Relaxed structures from a DFT study of interstitial Fe inside the layer in free-standing monolayer InSe

They can include metastable forms and reference structures, such as a clean host or a free molecule. Learned potentials proposed many of the starting structures, and made any amorphous part.

A slab (FeIn72Se72, charge +1, net moment 3 μB), relaxed in r2SCAN+rVV10:
145
Lattice="24.0428 0 0 -12.0214 20.8217 0 0 0 21" pbc="T T F"
Se 12.028 2.315 7.829
Se 16.029 2.314 7.83
Se -0.004 2.358 7.793
Se 4.017 2.373 7.78
Se -2.009 5.805 7.824
Se 6.022 5.812 7.82
Se 10.023 5.787 7.83
Se 14.028 5.785 7.832
Se 18.033 5.786 7.832
Se -4.003 9.256 7.832
Se 0.003 9.259 7.832
Se 4.006 9.259 7.831
Se 8.015 9.26 7.83
Se 12.024 9.254 7.83
Se 16.031 9.254 7.832
Se -5.995 12.71 7.824
Se -1.997 12.723 7.831
Se 2.004 12.723 7.833
Se 6.006 12.722 7.83
Se 10.007 12.712 7.826
Se -7.977 16.171 7.793
Se 0.005 16.189 7.83
Se 4.004 16.189 7.83
Se 8.01 16.191 7.848
Se 11.978 16.172 7.778
Se -5.95 19.639 7.768
Se 9.969 19.634 7.77
Se -1.972 19.659 7.82
Se 2.009 19.661 7.829
Se 5.992 19.66 7.824
Se 8.015 2.312 7.856
Se 20.04 2.311 7.854
Se 2.005 5.785 7.852
Se 14.026 12.729 7.852
Se -4.004 16.193 7.853
Se -10 19.685 8.143
In 12.04 0.005 9.109
In 16.02 0.005 9.11
In 23.781 0.132 9.112
In 4.305 0.163 9.112
In -2.015 3.511 9.108
In 2.006 3.473 9.109
In 6.027 3.52 9.105
In 10.036 3.48 9.109
In 14.028 3.475 9.109
In 18.02 3.478 9.111
In 12.027 6.941 9.109
In 16.028 6.94 9.111
In 20.027 6.949 9.112
In -0.008 6.955 9.112
In 4.018 6.955 9.111
In 8.029 6.953 9.109
In -2.001 10.412 9.112
In 2.005 10.414 9.112
In 6.011 10.411 9.11
In 10.02 10.401 9.11
In 14.026 10.398 9.111
In 18.036 10.4 9.112
In -7.985 13.853 9.107
In -3.997 13.865 9.112
In 0.005 13.878 9.112
In 4.005 13.878 9.111
In 8.005 13.866 9.11
In 11.997 13.861 9.105
In 14.017 17.082 9.111
In 2.005 17.349 9.109
In 5.994 17.35 9.11
In 10.012 17.348 9.106
In -6.006 17.354 9.108
In -1.983 17.351 9.11
In -3.958 20.806 9.104
In 7.981 20.807 9.105
Fe -9.998 19.68 10.498
In 12.04 0.005 11.894
In 16.02 0.005 11.895
In 23.782 0.13 11.887
In 4.305 0.162 11.884
In -2.014 3.51 11.898
In 2.007 3.472 11.894
In 6.027 3.519 11.897
In 10.036 3.479 11.893
In 14.028 3.474 11.896
In 18.02 3.477 11.896
In 12.027 6.941 11.896
In 16.028 6.94 11.897
In 20.028 6.949 11.898
In -0.008 6.954 11.896
In 4.019 6.955 11.895
In 8.029 6.953 11.895
In -2.001 10.412 11.899
In 2.005 10.414 11.897
In 6.011 10.411 11.897
In 10.02 10.401 11.895
In 14.026 10.399 11.896
In 18.035 10.4 11.897
In -7.986 13.855 11.898
In -3.998 13.866 11.896
In 0.005 13.878 11.897
In 4.005 13.878 11.896
In 8.005 13.866 11.894
In 11.996 13.862 11.898
In 14.014 17.082 11.888
In 2.005 17.349 11.896
In 5.993 17.35 11.894
In 10.011 17.348 11.894
In -6.006 17.354 11.894
In -1.984 17.351 11.895
In -3.958 20.806 11.897
In 7.981 20.806 11.899
Se -9.999 19.684 12.855
Se 8.014 2.311 13.146
Se 12.027 2.314 13.174
Se 16.028 2.314 13.176
Se 20.04 2.309 13.151
Se -0.002 2.354 13.209
Se 4.017 2.37 13.221
Se -2.008 5.803 13.184
Se 2.006 5.782 13.153
Se 6.023 5.81 13.184
Se 10.022 5.786 13.174
Se 14.027 5.784 13.175
Se 18.032 5.784 13.176
Se -4.004 9.256 13.177
Se 0.003 9.258 13.177
Se 4.007 9.258 13.176
Se 8.016 9.258 13.176
Se 12.023 9.254 13.176
Se 16.03 9.254 13.175
Se -5.997 12.711 13.183
Se -1.998 12.724 13.177
Se 2.005 12.724 13.176
Se 6.007 12.723 13.177
Se 10.008 12.713 13.179
Se 14.025 12.732 13.153
Se -7.978 16.174 13.209
Se -4.006 16.195 13.152
Se 0.005 16.19 13.177
Se 4.004 16.19 13.176
Se 8.011 16.192 13.155
Se 11.978 16.174 13.225
Se -5.951 19.64 13.232
Se 9.971 19.634 13.232
Se -1.973 19.66 13.183
Se 2.008 19.662 13.175
Se 5.993 19.659 13.18

A slab (FeIn72Se72, charge +1, net moment 3 μB), relaxed in r2SCAN+rVV10:
145
Lattice="24.0428 0 0 -12.0214 20.8217 0 0 0 21" pbc="T T F"
Se 4.017 2.318 7.833
Se 8.017 2.313 7.833
Se 12.017 2.313 7.832
Se 16.018 2.318 7.833
Se 20.022 2.348 7.824
Se 0.014 2.351 7.821
Se -2.004 5.787 7.835
Se 2.009 5.798 7.828
Se 6.012 5.786 7.833
Se 10.017 5.784 7.833
Se 14.022 5.787 7.832
Se 18.026 5.798 7.827
Se -4.007 9.257 7.831
Se -0.001 9.257 7.831
Se 4.005 9.255 7.83
Se 8.012 9.251 7.833
Se 12.023 9.251 7.832
Se 16.03 9.256 7.83
Se -6.009 12.725 7.832
Se -2.004 12.725 7.832
Se 2.001 12.724 7.833
Se 6.001 12.712 7.83
Se 10.019 12.714 7.834
Se 14.034 12.713 7.83
Se -8.013 16.194 7.839
Se -4.006 16.192 7.832
Se -0.002 16.192 7.833
Se 4.005 16.192 7.835
Se 7.99 16.165 7.827
Se 12.047 16.164 7.82
Se -9.98 19.657 7.825
Se -5.997 19.662 7.829
Se -2.004 19.662 7.83
Se 1.988 19.661 7.829
Se 5.973 19.658 7.825
Se 10.013 19.666 7.894
In 4.051 0.012 9.111
In 8.026 0.003 9.111
In 12.009 0.003 9.111
In 15.984 0.012 9.111
In 0.123 0.073 9.066
In 19.912 0.071 9.073
In -2.004 3.488 9.11
In 2.038 3.503 9.11
In 6.026 3.479 9.112
In 10.017 3.474 9.112
In 14.009 3.479 9.111
In 17.998 3.503 9.109
In 4.016 6.949 9.111
In 8.017 6.939 9.112
In 12.018 6.939 9.112
In 16.019 6.949 9.11
In -4.012 6.951 9.109
In 0.004 6.951 9.109
In -6.01 10.412 9.11
In -2.004 10.414 9.11
In 2.003 10.411 9.11
In 6.007 10.398 9.112
In 10.018 10.392 9.111
In 14.027 10.398 9.111
In 8.003 13.835 9.111
In 12.033 13.837 9.112
In -8.008 13.872 9.112
In -4.005 13.879 9.111
In -0.003 13.879 9.111
In 4.001 13.872 9.111
In 10.021 17.208 9.067
In -10.005 17.342 9.116
In 1.993 17.349 9.11
In 5.993 17.342 9.114
In -6 17.35 9.112
In -2.004 17.35 9.111
Fe 10.038 19.657 10.383
In 4.043 0.01 11.897
In 8.024 0.003 11.898
In 12.01 0.003 11.897
In 15.991 0.01 11.896
In 0.095 0.052 11.919
In 19.937 0.058 11.917
In -2.003 3.483 11.889
In 2.03 3.496 11.896
In 6.024 3.478 11.898
In 10.017 3.473 11.898
In 14.011 3.478 11.897
In 18.004 3.498 11.895
In -4.012 6.949 11.894
In 0.003 6.949 11.894
In 4.015 6.947 11.898
In 8.017 6.939 11.898
In 12.018 6.939 11.898
In 16.02 6.948 11.896
In -6.01 10.41 11.896
In -2.004 10.413 11.895
In 2.002 10.41 11.896
In 6.008 10.4 11.898
In 10.018 10.394 11.898
In 14.027 10.4 11.898
In 8.005 13.844 11.896
In 12.031 13.846 11.898
In -8.008 13.873 11.897
In -4.005 13.879 11.896
In -0.003 13.879 11.896
In 4.001 13.874 11.897
In 10.019 17.241 11.918
In -10.009 17.343 11.895
In 5.996 17.345 11.892
In -6.001 17.35 11.897
In -2.004 17.351 11.897
In 1.994 17.35 11.896
Se 10.012 19.667 13.049
Se 0.007 2.335 13.172
Se 4.013 2.317 13.173
Se 8.017 2.313 13.176
Se 12.019 2.313 13.176
Se 16.022 2.318 13.171
Se 20.027 2.339 13.173
Se -2.004 5.783 13.166
Se 2.005 5.793 13.176
Se 6.011 5.786 13.176
Se 10.018 5.783 13.176
Se 14.024 5.786 13.175
Se 18.029 5.795 13.176
Se -4.006 9.254 13.173
Se -0.002 9.255 13.173
Se 4.004 9.255 13.177
Se 8.013 9.252 13.176
Se 12.023 9.251 13.176
Se 16.031 9.255 13.176
Se -6.008 12.723 13.174
Se -2.004 12.723 13.174
Se 2.001 12.724 13.173
Se 6.003 12.716 13.177
Se 10.018 12.717 13.172
Se 14.032 12.716 13.177
Se -8.014 16.194 13.168
Se -4.006 16.192 13.175
Se -0.001 16.193 13.173
Se 4.006 16.194 13.17
Se 7.998 16.177 13.172
Se 12.036 16.175 13.18
Se -9.994 19.66 13.175
Se -6 19.663 13.178
Se -2.004 19.662 13.177
Se 1.992 19.663 13.177
Se 5.985 19.661 13.174

A slab (FeIn72Se72, charge +2, net moment 4 μB), relaxed in HSE06:
145
Lattice="24.2335 0 0 -12.1167 20.9868 0 0 0 21" pbc="T T F"
Se 8.097 2.343 7.847
Se 12.127 2.334 7.844
Se 16.152 2.333 7.846
Se 20.181 2.337 7.844
Se -0.017 2.381 7.843
Se 4.067 2.405 7.814
Se 10.104 5.837 7.844
Se 14.139 5.831 7.844
Se 18.173 5.834 7.845
Se -2.027 5.852 7.836
Se 6.072 5.861 7.837
Se -4.035 9.329 7.844
Se 0.002 9.332 7.849
Se 4.037 9.333 7.85
Se 8.076 9.333 7.845
Se 12.116 9.323 7.846
Se 16.158 9.323 7.845
Se -6.042 12.807 7.835
Se -2.015 12.825 7.848
Se 10.08 12.807 7.844
Se 14.134 12.81 7.844
Se -8.044 16.282 7.84
Se 0.004 16.319 7.849
Se 12.065 16.276 7.824
Se -5.983 19.81 7.817
Se -1.986 19.817 7.837
Se 2.024 19.816 7.845
Se 6.035 19.815 7.843
Se 10.033 19.8 7.826
Se 2.02 5.838 7.853
Se 2.019 12.825 7.851
Se 6.052 12.823 7.852
Se -4.033 16.32 7.852
Se 4.034 16.318 7.852
Se 8.064 16.315 7.858
Se -10.069 19.834 8.093
In 8.167 0.022 9.099
In 12.144 0.01 9.106
In 16.137 0.009 9.108
In 20.119 0.02 9.103
In 24.012 0.109 9.053
In 4.308 0.158 9.057
In 2.028 3.533 9.103
In 10.131 3.517 9.104
In 14.14 3.507 9.106
In 18.151 3.513 9.104
In 6.121 3.564 9.099
In 22.155 3.554 9.101
In -0.01 7.014 9.105
In 4.05 7.016 9.106
In 8.1 7.014 9.106
In 12.126 6.994 9.106
In 16.152 6.993 9.105
In 20.179 7.008 9.104
In -2.019 10.494 9.107
In 2.019 10.499 9.11
In 6.058 10.493 9.11
In 10.096 10.472 9.108
In 14.137 10.464 9.104
In 18.179 10.473 9.104
In 12.096 13.915 9.103
In 16.175 13.911 9.099
In -4.029 13.973 9.104
In 0.005 13.988 9.11
In 4.032 13.987 9.113
In 8.063 13.971 9.112
In 14.119 17.237 9.052
In -6.026 17.477 9.101
In -1.997 17.488 9.105
In 2.019 17.489 9.11
In 6.034 17.487 9.111
In 10.06 17.467 9.108
Fe -10.087 19.824 10.495
In 8.166 0.021 11.904
In 12.144 0.01 11.907
In 16.138 0.008 11.91
In 20.12 0.019 11.907
In 24.011 0.108 11.942
In 4.309 0.157 11.936
In 2.029 3.532 11.896
In 10.131 3.517 11.906
In 14.14 3.506 11.908
In 18.15 3.513 11.907
In 6.121 3.564 11.904
In 22.155 3.554 11.902
In -0.01 7.013 11.905
In 4.049 7.016 11.906
In 8.1 7.014 11.908
In 12.126 6.994 11.908
In 16.152 6.993 11.907
In 20.18 7.009 11.907
In -2.019 10.494 11.908
In 2.019 10.499 11.91
In 6.058 10.494 11.912
In 10.095 10.473 11.91
In 14.136 10.463 11.907
In 18.18 10.473 11.906
In 12.095 13.917 11.908
In 16.175 13.909 11.901
In -4.028 13.974 11.904
In 0.005 13.988 11.91
In 4.033 13.987 11.913
In 8.064 13.972 11.911
In 14.115 17.236 11.941
In -6.024 17.481 11.894
In -1.996 17.489 11.905
In 2.02 17.488 11.911
In 6.036 17.486 11.911
In 10.062 17.467 11.903
Se -10.068 19.834 12.896
Se 8.096 2.342 13.157
Se 12.126 2.334 13.168
Se 16.153 2.333 13.169
Se 20.183 2.338 13.163
Se -0.015 2.378 13.154
Se 4.066 2.401 13.183
Se -2.026 5.849 13.172
Se 2.02 5.833 13.154
Se 10.104 5.836 13.168
Se 14.139 5.831 13.168
Se 18.174 5.834 13.166
Se 6.071 5.858 13.172
Se -4.036 9.329 13.169
Se 0.001 9.329 13.167
Se 4.037 9.33 13.169
Se 8.077 9.332 13.173
Se 12.117 9.324 13.169
Se 16.159 9.324 13.166
Se -6.044 12.809 13.172
Se -2.018 12.825 13.166
Se 2.018 12.824 13.171
Se 6.053 12.823 13.172
Se 10.083 12.808 13.175
Se 14.136 12.811 13.163
Se -8.045 16.285 13.15
Se -4.036 16.323 13.151
Se 0.001 16.32 13.168
Se 4.035 16.32 13.171
Se 8.07 16.318 13.163
Se 12.069 16.279 13.186
Se -5.986 19.811 13.182
Se -1.989 19.818 13.172
Se 2.023 19.818 13.172
Se 6.038 19.817 13.175
Se 10.038 19.802 13.181

A slab (FeIn72Se72, charge +1, net moment 3 μB), relaxed in HSE06:
145
Lattice="24.2335 0 0 -12.1167 20.9868 0 0 0 21" pbc="T T F"
Se 4.046 2.348 7.834
Se 8.08 2.329 7.841
Se 12.115 2.332 7.828
Se 16.144 2.335 7.828
Se 20.176 2.343 7.845
Se -0.035 2.41 7.786
Se 6.063 5.837 7.828
Se 10.096 5.831 7.829
Se 14.131 5.833 7.829
Se 18.166 5.838 7.828
Se -2.033 5.854 7.829
Se -4.037 9.332 7.826
Se 0.005 9.326 7.832
Se 4.041 9.325 7.833
Se 8.077 9.328 7.831
Se 12.115 9.328 7.83
Se 16.155 9.329 7.829
Se -6.042 12.81 7.825
Se -2.008 12.82 7.829
Se 2.027 12.822 7.832
Se 6.062 12.826 7.834
Se 10.093 12.818 7.83
Se 14.14 12.824 7.843
Se -8.031 16.285 7.809
Se -4.025 16.315 7.841
Se 0.011 16.317 7.829
Se 4.044 16.32 7.833
Se 12.106 16.308 7.836
Se -6.005 19.8 7.811
Se -1.999 19.815 7.824
Se 2.017 19.817 7.826
Se 6.031 19.821 7.831
Se 10.014 19.813 7.79
Se 2.019 5.819 7.853
Se 8.088 16.329 7.856
Se -10.059 19.797 8.041
In 24.012 0.131 8.995
In 12.127 0.004 9.085
In 16.131 0.009 9.088
In 20.127 0.015 9.094
In 4.206 0.059 9.092
In 2.015 3.494 9.098
In 6.081 3.524 9.092
In 10.107 3.505 9.087
In 14.127 3.505 9.085
In 18.143 3.516 9.089
In 22.168 3.549 9.093
In -0.005 7.005 9.091
In 4.048 7.002 9.091
In 8.085 7.001 9.087
In 12.115 6.997 9.086
In 16.145 7 9.086
In 20.175 7.013 9.088
In -2.015 10.491 9.086
In 2.024 10.494 9.089
In 6.06 10.493 9.089
In 10.096 10.485 9.088
In 14.135 10.482 9.088
In 18.177 10.482 9.087
In -8.052 13.953 9.09
In -4.025 13.975 9.087
In 0.009 13.986 9.087
In 4.041 13.988 9.09
In 8.078 13.98 9.093
In 12.106 13.958 9.094
In 14.172 17.309 9.092
In -6.035 17.475 9.092
In -1.998 17.486 9.086
In 2.024 17.488 9.086
In 6.048 17.489 9.094
In 10.1 17.495 9.101
In -3.994 20.984 9.089
Fe -10.473 20.03 10.504
In 12.127 0.005 11.885
In 16.132 0.009 11.888
In 20.129 0.014 11.899
In 4.204 0.058 11.91
In 2.016 3.493 11.897
In 6.08 3.523 11.894
In 10.106 3.505 11.887
In 14.127 3.506 11.886
In 18.143 3.516 11.888
In 22.169 3.549 11.897
In -0.004 7.006 11.889
In 4.048 7.002 11.89
In 8.085 7.001 11.888
In 12.115 6.997 11.887
In 16.144 7 11.887
In 20.175 7.013 11.888
In -2.015 10.49 11.887
In 2.024 10.494 11.888
In 6.06 10.493 11.889
In 10.096 10.485 11.889
In 14.135 10.481 11.888
In 18.177 10.482 11.887
In -8.052 13.954 11.893
In -4.025 13.974 11.886
In 0.01 13.986 11.886
In 4.041 13.988 11.889
In 8.077 13.98 11.892
In 12.106 13.96 11.896
In 14.171 17.311 11.911
In -6.036 17.476 11.893
In -1.998 17.486 11.885
In 2.024 17.487 11.887
In 6.048 17.489 11.892
In 10.1 17.495 11.9
In -3.995 20.984 11.892
In 24.013 0.129 12.019
Se -10.058 19.796 12.97
Se 8.083 2.33 13.139
Se 12.116 2.332 13.144
Se 16.143 2.336 13.146
Se 20.173 2.345 13.14
Se 2.02 5.824 13.132
Se 10.097 5.831 13.144
Se 14.131 5.832 13.144
Se 18.165 5.839 13.147
Se -4.037 9.332 13.147
Se 0.005 9.328 13.146
Se 4.041 9.327 13.146
Se 8.078 9.327 13.145
Se 12.116 9.326 13.145
Se 16.155 9.328 13.145
Se -2.008 12.82 13.143
Se 2.025 12.822 13.145
Se 6.06 12.824 13.147
Se 14.141 12.822 13.14
Se -4.021 16.313 13.134
Se 0.011 16.317 13.143
Se 4.041 16.32 13.147
Se 8.084 16.327 13.135
Se -1.997 19.814 13.149
Se 2.016 19.817 13.146
Se -0.036 2.415 13.214
Se 4.048 2.351 13.161
Se 6.064 5.839 13.152
Se -2.034 5.858 13.152
Se -6.04 12.809 13.151
Se 10.092 12.815 13.154
Se -8.027 16.282 13.181
Se 12.105 16.305 13.164
Se -6 19.799 13.179
Se 6.027 19.82 13.153
Se 10.009 19.812 13.214

A slab (FeIn72Se72, charge +1, net moment 3 μB), relaxed in HSE06:
145
Lattice="24.2335 0 0 -12.1167 20.9868 0 0 0 21" pbc="T T F"
Se 12.121 2.333 7.842
Se 16.154 2.333 7.842
Se -0.008 2.38 7.805
Se 4.05 2.387 7.798
Se 10.102 5.832 7.843
Se 14.138 5.831 7.843
Se 18.174 5.832 7.843
Se -2.027 5.85 7.835
Se 6.07 5.853 7.834
Se -4.037 9.33 7.842
Se 0.002 9.331 7.842
Se 4.039 9.33 7.843
Se 8.079 9.331 7.842
Se 12.118 9.326 7.842
Se 16.157 9.327 7.843
Se -6.046 12.812 7.836
Se -2.014 12.824 7.842
Se 2.021 12.824 7.843
Se 6.055 12.823 7.842
Se 10.088 12.813 7.839
Se -8.039 16.299 7.805
Se 0.005 16.319 7.842
Se 4.036 16.319 7.842
Se 12.076 16.299 7.796
Se -5.997 19.795 7.782
Se -1.993 19.817 7.836
Se 2.022 19.818 7.842
Se 6.037 19.817 7.837
Se 10.041 19.793 7.783
Se 8.08 2.33 7.865
Se 20.194 2.33 7.863
Se 2.021 5.83 7.862
Se 14.137 12.829 7.862
Se -4.035 16.321 7.862
Se 8.074 16.32 7.862
Se -10.089 19.841 8.138
In 12.133 0.006 9.101
In 16.143 0.006 9.101
In 23.964 0.137 9.101
In 4.325 0.152 9.1
In -2.036 3.538 9.097
In 2.021 3.503 9.1
In 6.077 3.542 9.097
In 10.115 3.507 9.101
In 14.138 3.503 9.1
In 18.161 3.506 9.101
In -0.009 7.009 9.1
In 4.05 7.009 9.101
In 8.092 7.007 9.1
In 12.122 6.996 9.1
In 16.154 6.996 9.1
In 20.184 7.005 9.1
In -2.018 10.494 9.099
In 2.021 10.496 9.1
In 6.059 10.493 9.1
In 10.099 10.483 9.101
In 14.137 10.48 9.101
In 18.177 10.483 9.1
In -8.052 13.963 9.098
In -4.03 13.976 9.101
In 0.005 13.988 9.1
In 4.037 13.988 9.1
In 8.071 13.976 9.102
In 12.094 13.967 9.097
In 14.132 17.225 9.101
In -6.05 17.489 9.099
In -2 17.489 9.101
In 2.02 17.488 9.1
In 6.041 17.489 9.102
In 10.09 17.486 9.099
In -3.993 20.976 9.096
In 8.039 20.976 9.097
Fe -10.089 19.841 10.505
In 12.133 0.006 11.9
In 16.144 0.006 11.9
In 23.966 0.135 11.901
In 4.324 0.151 11.899
In -2.037 3.538 11.902
In 2.021 3.503 11.9
In 6.078 3.542 11.903
In 10.115 3.507 11.9
In 14.138 3.502 11.901
In 18.161 3.506 11.9
In -0.009 7.009 11.899
In 4.05 7.009 11.899
In 8.092 7.007 11.9
In 12.122 6.996 11.901
In 16.154 6.996 11.901
In 20.184 7.005 11.9
In -2.017 10.493 11.9
In 2.02 10.496 11.9
In 6.059 10.493 11.901
In 10.098 10.483 11.901
In 14.137 10.48 11.9
In 18.177 10.482 11.9
In -8.052 13.963 11.903
In -4.03 13.976 11.899
In 0.005 13.988 11.9
In 4.037 13.988 11.9
In 8.07 13.976 11.9
In 12.094 13.967 11.904
In 14.131 17.224 11.902
In -6.05 17.489 11.901
In -2 17.489 11.899
In 2.02 17.487 11.901
In 6.041 17.488 11.9
In 10.09 17.486 11.902
In -3.993 20.976 11.904
In 8.039 20.976 11.904
Se -10.089 19.839 12.869
Se 8.08 2.33 13.136
Se 20.195 2.33 13.138
Se 2.021 5.83 13.138
Se 14.137 12.829 13.14
Se -4.035 16.321 13.138
Se 8.074 16.32 13.14
Se 12.121 2.333 13.159
Se 16.154 2.333 13.159
Se -0.008 2.38 13.194
Se 4.05 2.387 13.201
Se 10.101 5.832 13.158
Se 14.138 5.831 13.157
Se 18.174 5.832 13.158
Se -2.027 5.85 13.165
Se 6.069 5.853 13.166
Se -4.037 9.33 13.158
Se 0.002 9.33 13.158
Se 4.039 9.33 13.157
Se 8.079 9.331 13.159
Se 12.118 9.327 13.159
Se 16.157 9.327 13.158
Se -6.045 12.812 13.164
Se -2.014 12.824 13.158
Se 2.02 12.824 13.157
Se 6.055 12.823 13.159
Se 10.087 12.812 13.163
Se -8.039 16.298 13.196
Se 0.004 16.318 13.158
Se 4.036 16.318 13.159
Se 12.074 16.297 13.206
Se -5.997 19.795 13.217
Se -1.993 19.816 13.165
Se 2.022 19.818 13.159
Se 6.037 19.817 13.164
Se 10.041 19.793 13.218

A slab (FeIn72Se72, net moment 2 μB), relaxed in HSE06:
145
Lattice="24.2335 0 0 -12.1167 20.9868 0 0 0 21" pbc="T T F"
Se 10.095 19.835 7.453
Se 4.049 2.334 7.835
Se 8.08 2.331 7.845
Se 12.115 2.331 7.845
Se 16.146 2.334 7.835
Se -2.019 5.817 7.843
Se 2.02 5.825 7.845
Se 6.06 5.831 7.846
Se 10.098 5.831 7.845
Se 14.135 5.831 7.846
Se 18.175 5.824 7.846
Se -4.039 9.321 7.847
Se 0 9.321 7.847
Se 4.041 9.328 7.846
Se 8.078 9.329 7.846
Se 12.117 9.329 7.846
Se 16.154 9.328 7.846
Se -6.06 12.824 7.846
Se -2.02 12.822 7.846
Se 2.021 12.824 7.847
Se 6.064 12.832 7.847
Se 10.097 12.821 7.834
Se 14.13 12.833 7.847
Se -8.082 16.323 7.842
Se -4.041 16.322 7.847
Se 0.002 16.322 7.847
Se 4.044 16.323 7.842
Se -10.084 19.82 7.847
Se -6.06 19.82 7.848
Se -2.019 19.819 7.845
Se 2.021 19.82 7.848
Se 6.046 19.82 7.85
Se 0.012 2.319 7.872
Se 20.183 2.318 7.873
Se 8.1 16.333 7.877
Se 12.095 16.334 7.877
In 10.098 17.661 9.015
In 8.164 20.905 8.977
In 12.033 20.905 8.973
In 4.046 0.012 9.101
In 8.079 -0.002 9.099
In 12.116 -0.002 9.099
In 16.149 0.012 9.102
In 2.039 3.495 9.102
In 6.063 3.499 9.098
In 10.098 3.499 9.099
In 14.132 3.499 9.099
In 18.156 3.494 9.103
In 22.215 3.486 9.104
In -4.036 6.987 9.099
In -0.003 6.987 9.098
In 4.039 6.996 9.098
In 8.079 6.998 9.099
In 12.116 6.998 9.099
In 16.156 6.996 9.099
In -6.058 10.491 9.099
In -2.02 10.49 9.099
In 2.019 10.491 9.099
In 6.06 10.499 9.099
In 10.097 10.496 9.099
In 14.135 10.499 9.099
In -8.08 13.993 9.099
In -4.04 13.989 9.099
In 0.001 13.989 9.099
In 4.041 13.994 9.099
In 8.091 13.989 9.102
In 12.103 13.99 9.102
In -6.064 17.485 9.099
In -2.019 17.486 9.099
In 2.026 17.485 9.099
In 6.064 17.487 9.105
In 14.131 17.488 9.104
Fe 10.102 19.889 10.499
In 4.045 0.012 11.896
In 8.079 -0.001 11.898
In 12.116 -0.002 11.898
In 16.149 0.012 11.897
In 2.038 3.495 11.895
In 6.063 3.499 11.898
In 10.098 3.499 11.898
In 14.132 3.499 11.899
In 18.156 3.494 11.896
In 22.215 3.486 11.895
In -4.036 6.987 11.899
In -0.002 6.988 11.898
In 4.039 6.996 11.898
In 8.079 6.998 11.898
In 12.116 6.998 11.898
In 16.156 6.996 11.899
In -6.058 10.491 11.898
In -2.019 10.49 11.898
In 2.019 10.491 11.898
In 6.06 10.499 11.898
In 10.097 10.496 11.899
In 14.135 10.499 11.899
In -8.081 13.994 11.899
In -4.04 13.989 11.898
In 0.001 13.989 11.898
In 4.041 13.994 11.899
In 8.091 13.989 11.897
In 12.103 13.99 11.896
In -6.064 17.485 11.898
In -2.019 17.486 11.898
In 2.025 17.485 11.899
In 6.063 17.487 11.895
In 14.131 17.488 11.894
In 10.097 17.662 11.983
In 8.165 20.905 12.021
In 12.031 20.905 12.024
Se 0.013 2.319 13.126
Se 20.183 2.318 13.126
Se -4.039 9.321 13.15
Se 0 9.321 13.15
Se 8.099 16.334 13.122
Se 12.095 16.334 13.121
Se -6.06 19.82 13.149
Se 2.021 19.82 13.149
Se 6.047 19.821 13.149
Se 4.049 2.334 13.162
Se 8.08 2.331 13.151
Se 12.115 2.331 13.152
Se 16.146 2.334 13.163
Se -2.019 5.817 13.154
Se 2.02 5.825 13.152
Se 6.06 5.831 13.151
Se 10.097 5.83 13.152
Se 14.135 5.831 13.151
Se 18.175 5.825 13.152
Se 4.041 9.328 13.15
Se 8.078 9.329 13.151
Se 12.117 9.329 13.151
Se 16.154 9.328 13.151
Se -6.06 12.824 13.15
Se -2.02 12.822 13.151
Se 2.021 12.823 13.15
Se 6.064 12.832 13.151
Se 10.097 12.82 13.164
Se 14.13 12.832 13.15
Se -8.082 16.323 13.156
Se -4.04 16.322 13.15
Se 0.002 16.322 13.15
Se 4.043 16.323 13.157
Se -10.084 19.821 13.15
Se -2.019 19.819 13.152
Se 10.095 19.835 13.547
